First-principles data

We ran MACE-MPA-0 (machine-learned potential) on K2PdCdHgCl8 [Cm] (remark: doubtful: the cell and its end members may not have kept one structure) and found that its ΔH_mix relative to K₂PdHg₂Cl₈ (C2/m) and K₂PdCd₂Cl₈ (C2/m) is 6.059 meV atom⁻¹.